First-principles data

Ca2PbBr6 [C2/m]; r2SCAN+rVV10; distance to the convex hull 13 meV/atom; cohesion energy 3.70 eV atom⁻¹; mass density 4.25 g/cm³; formation energy E_f calculated with spin–orbit coupling (SOC) -1.837 eV atom⁻¹